1. gas-phase protolysis Sc(Me-amd)Cp2 + HCl → ScCp2Cl + HMe-amd, HMe-amd: N,N'-dimethylacetamidine, Me-amd: N,N'-dimethylacetamidinate: ωB97X-D3(BJ) length of the reacting Sc–N bond in the first reactant 2.18 Å, Sc-N Mayer BO (reacting bond, reactant 1) 1.16, q_Hirshfeld(Sc) in the first reactant 0.42 e, H–Cl bond length (reacting bond, second reactant) 1.28 Å, Mayer bond order of the reacting H-Cl bond in the second reactant 0.99